| Compound | Case | Functional | Remark | Result |
|---|---|---|---|---|
| clean Mo(110) surface | F atom (bonded to C, and to Mo of the surface; F-C 1.45 Å, F-surface Mo 2.34 Å; one of 2 alike) of intact adsorbed hexafluorobutadiene, coverage = 0.89/nm2 | RPBE ΔSCF on r2SCAN+rVV10 geometries | its lab check passed, but had no case like this; at best metastable, as a reacted form is lower | fluorine 1s electron binding energy below the Fermi level after calibration against a single experimental peak 685.79 eV |
| Ir(111), with a quarter layer of O in fcc hollows (2×2) | F atom (bonded to Ir of the surface; F-surface Ir 2.00 Å; one of 2 alike) of reacted NF3 (split into NO (with O from the slab, with no bond to the surface) and 3 × F (on Ir)), coverage 0.98 per nm² | PBEsol ΔSCF on r2SCAN+rVV10 geometries | its lab check passed, but had no case like this; other products may be lower | fluorine 1s electron binding energy below the Fermi level after calibration against a single experimental peak 682.52 eV |
| amorphous Al2O3 with 7.2 OH groups/nm² | F atom (in a molecule with no bond to the surface; bonded to H; accepting 2 H bonds from O, donating an H bond to O) of intact adsorbed HF, coverage = 0.90/nm2 | r2SCAN ΔSCF on r2SCAN+rVV10 geometries | its lab check passed, but had no case like this; one small patch, and a learned potential made the glass; the surface is metastable, as it has a lower form; at best metastable, as a reacted form is lower | F 1s core-level binding energy (CLBE, from the surface's pre-adsorption vacuum level, aligned to one measured peak) 690.38 eV |
| GaN(0001) with 3/4 ML of F (1 ML = one per top-layer Ga atom) | surface F atom (bonded to Ga; level with the surface's top heavy atom; one of 3 alike) | HSE06 ΔSCF on r2SCAN+rVV10 geometries | its lab check passed, but had no case like this; the slab has an unscreened polarization field | vacuum-referenced F 1s core-level binding energy calibrated against one experimental peak 690.45 eV |
| α-cristobalite SiO2(101) with 4.9 Si-CH3 per nm² | F atom (bonded to C of the surface) of reacted ClF3 (split into ClF (with no bond to the surface), CH3F (with CH3 from the slab, with no bond to the surface) and F (on Si)), coverage 0.61 per nm² | HSE06 ΔSCF on r2SCAN+rVV10 geometries | its lab check passed, but had no case like this; other products may be lower | F 1s core-level binding energy (CLBE, from the surface's pre-adsorption vacuum level, aligned to one measured peak) 691.41 eV |
| AlN(0001) with NH3 adsorbed on a quarter of the first-layer Al atoms and NH2 on all the others | F atom (bonded to B; accepting 2 H bonds from N; one of 3 alike) of intact adsorbed BF3, coverage = 1.00/nm2 | HSE06 ΔSCF on r2SCAN+rVV10 geometries | its lab check passed, but had no case like this; the slab has an unscreened polarization field; the slab's own field lowers the top's lines by roughly 0.55 eV against the substrate's | F 1s core-level binding energy (CLBE, from the surface's pre-adsorption vacuum level, aligned to one measured peak) 689.76 eV |
| amorphous Si3N4 with 4.3 NH2 and 4.3 NH per nm² | F atom (bonded to Hf; accepting an H bond from N; F-Hf 1.98 Å; one of 3 alike) of intact adsorbed HfF4, coverage 0.86 per nm² | PBEsol ΔSCF on r2SCAN+rVV10 geometries | its lab check passed, but had no case like this; one small patch, and a learned potential made the glass; the surface is metastable, as it has a lower form | F 1s core-level binding energy (CLBE, from the surface's pre-adsorption vacuum level, aligned to one measured peak) 688.40 eV |
| TiN(111) with a complete O monolayer at the would-be N positions and 1/3 ML of H bound to O | F atom (in HF, which has no bond to the surface; bonded to H; donating an H bond to O) of reacted ClF3 (split into Cl (on Ti), 2 × F (on Ti) and HF (with H from the slab, with no bond to the surface)), coverage = 1.08/nm2 | PBEsol ΔSCF on r2SCAN+rVV10 geometries | its lab check passed, but had no case like this; an idealized termination; other products may be lower | fluorine 1s electron binding energy below the Fermi level after calibration against a single experimental peak 685.43 eV |
| clean NiAl(110) slab | F atom (bonded to Al of the surface) of reacted hexafluorobutadiene (split into 2 × F (on Al) and C4F4 (on Al and Ni)), coverage = 1.08/nm2 | PBEsol ΔSCF on r2SCAN+rVV10 geometries | its lab check passed, but had no case like this; other products may be lower | fluorine 1s electron binding energy below the Fermi level after calibration against a single experimental peak 683.37 eV |
| monoclinic HfO2 (-111) surface after fluorination (18.3 × 10¹⁴ F atoms/cm²) | surface F atom (bonded to 2 Hf; 0.2 Å below the adsorbate-free surface's top heavy atom; one of 3 alike) beside intact adsorbed SiMe2(NMe2)2, coverage = 0.76/nm2 | PBEsol ΔSCF on r2SCAN+rVV10 geometries | its lab check passed, but had no case like this; the surface is metastable, as it has a lower form; a bond of the surface opens | F 1s core-level binding energy (CLBE, from the surface's pre-adsorption vacuum level, aligned to one measured peak) 692.65 eV |
| nitrided SiO2/Si(001) | added F atom (bonded to 1 Si at 1.60 Å; 0.1 Å into the amorphous SiO2 from the interface) at a Si dangling bond (backed by three Si) with added F (charge 0; 0.6 Å into the Si from the interface) in a stack | HSE06 ΔSCF | atoms' shifts narrowly missed their lab check; one small model of the interface | XPS binding energy of F 1s from the silicon valence-band edge, calibrated to a single measured peak 684.92 eV |
| bare Cu(111) | F atom (in FN; bonded to N) of reacted NF3 (split into FN (on Cu) and 2 × F (on Cu)), coverage 1.14 per nm² | RPBE ΔSCF on r2SCAN+rVV10 geometries | its lab check passed, but had no case like this; other products may be lower | fluorine 1s electron binding energy below the Fermi level after calibration against a single experimental peak 684.26 eV |
| bare RuAl(110) | F atom (in F3S; bonded to S; one of 3 alike) of reacted SF6 (split into F3S (on Ru), 2 × F (on Al and Ru) and F (on Al)), coverage 1.00 per nm² | PBEsol ΔSCF on r2SCAN+rVV10 geometries | its lab check passed, but had no case like this; other products may be lower | fluorine 1s electron binding energy below the Fermi level after calibration against a single experimental peak 685.94 eV |
| clean amorphous InGaZnO4 | F atom (bonded to C; one of 2 alike) of intact adsorbed CF2, coverage = 0.86/nm2 | PBEsol ΔSCF on r2SCAN+rVV10 geometries | its lab check passed, but had no case like this; one small patch, and a learned potential made the glass; at best metastable, as a reacted form is lower; a bond of the surface opens | F 1s core-level binding energy (CLBE, from the surface's pre-adsorption vacuum level, aligned to one measured peak) 691.30 eV |
| clean Rh(111) surface | F atom (bonded to Mo, and to Rh of the surface; one of 4 alike) of intact adsorbed MoF6, coverage = 1.01/nm2 | r2SCAN ΔSCF on r2SCAN+rVV10 geometries | its lab check passed, but had no case like this | fluorine 1s electron binding energy below the Fermi level after calibration against a single experimental peak 683.08 eV |
| Si(111), with one H on each top Si atom | F atom (bonded to Si of the surface; accepting an H bond from F) of reacted XeF2 (split into Xe (with no bond to the surface), F (on Si) and HF (with H from the slab, with no bond to the surface)), coverage 0.87 per nm² | r2SCAN ΔSCF on r2SCAN+rVV10 geometries | its lab check passed, but had no case like this; other products may be lower | F 1s core-level binding energy (CLBE, from the surface's pre-adsorption vacuum level, aligned to one measured peak) 690.72 eV |
| Ru(0001), with a full layer of H in fcc hollows | F atom (bonded to Ru of the surface; F-surface Ru 2.01 Å) of reacted ClF3 (split into ClF2 (on Ru) and F (on Ru)), coverage 0.99 per nm² | RPBE ΔSCF on r2SCAN+rVV10 geometries | its lab check passed, but had no case like this; other products may be lower | fluorine 1s electron binding energy below the Fermi level after calibration against a single experimental peak 681.97 eV |
| clean m-ZrO2(-111) | F atom (bonded to C, and to Zr of the surface) of intact adsorbed hexafluoroacetylacetone (enol), coverage = 0.75/nm2 | HSE06 ΔSCF on r2SCAN+rVV10 geometries | its lab check passed, but had no case like this; at best metastable, as a reacted form is lower | F 1s core-level binding energy (CLBE, from the surface's pre-adsorption vacuum level, aligned to one measured peak) 692.78 eV |
| clean W(110) surface | F atom (bonded to 2 W of the surface) of reacted NF3 (split into N (on W) and 3 × F (on W)), coverage = 0.88/nm2 | RPBE ΔSCF on r2SCAN+rVV10 geometries | its lab check passed, but had no case like this; other products may be lower | fluorine 1s electron binding energy below the Fermi level after calibration against a single experimental peak 684.32 eV |
| gaseous zirconium tetrafluoride (ZrF4) | F atom (bonded to Zr; one of 4 alike), isolated gas-phase molecule | r2SCAN ΔSCF on r2SCAN+rVV10 geometries | its lab check passed, but lacked some of these elements | vacuum-referenced F 1s core-level binding energy calibrated against one experimental peak 692.42 eV; F 1s binding energy shift relative to F bonded to H in gas-phase HF -1.89 eV; ΔBE_initial(F 1s) vs. F bonded to H in HF(g) 0.20 eV; screening term in ΔEB(F 1s) relative to H-bound F in HF(g) -2.09 eV |
| hydroxylated anatase TiO2(001), with 4.7 terminal OH per nm² | F atom (in C2F3O2; bonded to C; one of 3 alike) of the adsorbed product of the step OH* + CF3COOH → O2CCF3* + H2O, coverage 0.78 per nm² | r2SCAN ΔSCF on r2SCAN+rVV10 geometries | its lab check passed, but had no case like this; the real surface's full reconstruction is left out; the product may have lower forms | F 1s core-level binding energy (CLBE, from the surface's pre-adsorption vacuum level, aligned to one measured peak) 693.37 eV |
| bare (001) surface of C54-TiSi2 | F atom (bonded to Mo) of intact adsorbed MoF6, coverage = 0.64/nm2 | PBEsol ΔSCF on r2SCAN+rVV10 geometries | its lab check passed, but had no case like this; the thin slab distorts; the surface is metastable, as it has a lower form; partly dissociated, with a bond stretched by over 18%; at best metastable, as a reacted form is lower; a bond of the surface opens | fluorine 1s electron binding energy below the Fermi level after calibration against a single experimental peak 683.68 eV |
| gaseous silicon tetrafluoride (SiF4) | F atom (bonded to Si; one of 4 alike), isolated molecule | PBEsol ΔSCF on r2SCAN+rVV10 geometries | - | vacuum-referenced F 1s core-level binding energy calibrated against one experimental peak 694.52 eV; F 1s binding energy shift relative to F bonded to H in gas-phase HF 0.22 eV |
| clean NiSi(010) (Pnma setting, b the shortest axis) | F atom (bonded to Si of the surface) of reacted SiMe3F (split into C3H9Si (on Si) and F (on Si)), coverage = 0.89/nm2 | PBEsol ΔSCF on r2SCAN+rVV10 geometries | its lab check passed, but had no case like this; the thin slab distorts; the surface is metastable, as it has a lower form; other products may be lower | fluorine 1s electron binding energy below the Fermi level after calibration against a single experimental peak 685.15 eV |